gaseous Co(NH2)2, name: diamidocobalt
functional: binary-encounter-Bethe (BEB) theory on G0W0 levels//ωB97X-D3(BJ)
remark: not checked against measurements
peak total electron-impact ionization cross section: 10.0 Å²
electron energy at the peak of the ionization cross section: 84 eV

*CH₃CH(CH₃)OH → *CH₃C(CH₃)OH + *H on CH₂CHCH₂*-precovered Rh(111), 3.0 CH₂CHCH₂* nm⁻², slab cell with a surface area of 1.01 nm²
functional: rev-vdW-DF2
remark: this method missed its lab check on clean surfaces' barriers
activation barrier from the adsorbed reactant: 1.07 eV
energy of the transition state relative to the gas-phase reactant: 0.40 eV

SiCl₄ adsorbed on a CoSi₂(111) slab, Si-terminated and precovered with 3.4 Cp per nm², slab cell with a surface area of 1.49 nm²
functional: rev-vdW-DF2
remark: the search may have missed a lower arrangement of the layer
net Bader charge on the adsorbate: -0.01 e
work function change on adsorption: -0.04 eV
highest harmonic wavenumber of the adsorbate: 592 cm-1

Ni [Fm3̄m, No. 225], migration of the Zn_{Ni}–V_{Ni} pair, path: the lowest for long-range travel
functional: PBEsol
remark: the same calculation in RPBE missed its lab check
migration volume (positive if pressure raises the barrier): 1.6 Å³
slope of the migration barrier with tensile biaxial strain in the (111) plane (minimum over orientations): -33 meV/%
slope of the migration barrier with tensile biaxial strain in the (111) plane (maximum over orientations): -31 meV/%
slope of the migration barrier with tensile strain under uniaxial stress along [100] (minimum over orientations): -87 meV/%
slope of the migration barrier with tensile strain under uniaxial stress along [100] (maximum over orientations): 42 meV/%